{"formula": "HfAuGa intermetallic", "sg": "P-6m2", "case": "(11-20)-oriented surface, d_slab = 4.5 Å", "xc": "PBE", "electronic DOS in a window of about ±0.4 eV centered on the Fermi energy [states/eV per atom]": 1.058}
{"formula": "Zr3VN4 (zirconium vanadium nitride)", "sg": "P4/mmm", "case": "Pb atom occupying a vanadium lattice site, 1-in-4 replacement", "xc": "PBE", "electronic DOS in a window of about ±0.4 eV centered on the Fermi energy [states/eV per atom]": 0.327, "spin polarization near the Fermi level [%]": 10.37, "largest single-site spin moment (m_max) [Bohr magnetons]": 1.828}
{"formula": "MnCoPtNi intermetallic", "sg": "Pmm2", "case": "(110)-oriented surface, d_slab = 6.4 Å", "xc": "SevenNet-l3i5 (machine-learned potential)", "surface energy σ [J/m2]": 1.65}
{"formula": "Hf2Si3C5", "sg": "P3m1", "case": "P atom occupying a C lattice site (site 5 of 5), 1-in-15 replacement", "xc": "PET-OMat-S (machine-learned potential)", "energy of substitution [eV]": -0.51}
{"formula": "periclase (MgO)", "case": "(110)-oriented surface, d_slab = 11.9 Å", "xc": "PBE", "E_vac − E_VBM [eV]": 4.35, "measured": "MgO (Fm-3m): ionisation energy 9.1 eV (UPS)"}
{"formula": "HfZrTi2O8", "sg": "Pmm2", "case": "neutral O vacancy (site 5 of 8), 24-atom cell", "xc": "AM05", "remark": "doubtful: the moment doesn't fit the electron count, so bands are partly filled on this k-mesh", "net μ_spin per cell [Bohr magnetons]": 0.750, "largest single-site spin moment (m_max) [Bohr magnetons]": 0.074}
{"formula": "IrSbTe (100) surface", "sg": "Pca2_1", "case": "d_slab = 12.8 Å", "xc": "PBEsol", "surface energy σ [J/m2]": 1.19}
{"formula": "Ni2B", "sg": "I4/mcm", "case": "(101) surface, 8.0 Å film", "xc": "PBE+rVV10L", "electronic DOS in a window of about ±0.2 eV centered on the Fermi energy [states/eV per atom]": 0.618}